DFT results

formula, space group, system, theory, average DOS within approximately ±0.4 eV of the Fermi level [states/eV per atom]
V5TaC6, "C2/m, monoclinic", "neutral point defect Va_V (site 3 of 3), 36-atom cell", SG4, 0.476
Co7Ti4Ge6, "Im-3m, cubic", "point defect Zr_Ti, 1 in 8", r2SCAN+rVV10, 0.702